First-principles data

| crystal | space group | method | remark | stiffness matrix element C11 [GPa] | stiffness matrix element C12 [GPa] | stiffness matrix element C13 [GPa] | stiffness matrix element C33 [GPa] | stiffness matrix element C44 [GPa] |
|---|---|---|---|---|---|---|---|---|
| Hf3GeSn2 | P3m1 | optB88-vdW | doubtful: the cell is unstable against strain in DFT | 69.81 | 67.35 | 68.82 | 155.7 | -592.8 |